Simulation summary

We ran SevenNet-0+D3(BJ) (machine-learned potential) on Ba3SiS3O2 (Cmm2) and found that its shear modulus (Hill average) is 13.31 GPa, its Young's modulus (Hill average) is 36.61 GPa, its highest zone-centre vibration of the computed cell is 909.7 cm⁻¹, its Poisson's ratio (Hill average) is 0.375, its longitudinal speed of sound in a polycrystal is 4.010 km/s and its transverse speed of sound in a polycrystal is 1.792 km/s.
When La2Ir3Hg (R-3m) is calculated with PET-MAD-S 1.6 (machine-learned potential), the shear modulus (Hill average) is 38.84 GPa, the Young's modulus (Hill average) is 106.5 GPa, the elastic constant C11 is 207.1 GPa, the elastic constant C12 is 85.39 GPa, the elastic constant C13 is 113.8 GPa and the elastic constant C33 is 196.8 GPa.